Calculated properties

rev-vdW-DF2 run on CH2NH2 adsorbed on Al-terminated NiAl(100) finished: shortest C-Al distance (adsorbate C, surface Al) = 2.04 Å, shortest N-Al distance (adsorbate N, surface Al) = 2.02 Å, d_C–H of the adsorbed species = 1.10 Å, d_C–N of the adsorbed species = 1.53 Å, d_N–H of the adsorbed species = 1.03 Å